DFT results

| Crystal | Space group | System | Theory | Remark | Isotropic part of the zinc-67 hyperfine coupling [MHz] | ⁶⁷Zn dipolar hyperfine coupling T (A∥ = a<sub>iso</sub> + 2T) [MHz] |
|---|---|---|---|---|---|---|
| wurtzite zinc monoxide | #186 | Pd substituting for Zn (Pd<sub>Zn</sub>), charge 0, spin 1, about Cs symmetry, nucleus: Zn with 4 O at 1.96 to 1.99 Å, 3.12 Å from the atom with the most spin, mean of 2 alike | DD-PBE0 on HSE06 geometries | the isotropic part lacks core polarization | -1.84 | -0.19 |
| α-Al2O3 | R-3c | Si on Al's site next to Zn on Al's site, charge -1, spin 1/2, about C1 symmetry, nucleus: Zn with 6 O at 1.92 to 2.20 Å, part of the defect, 3.48 Å from the atom with the most spin | HSE06 | this charge is never the stable one; the isotropic part lacks core polarization | 6.80 | 0.26 |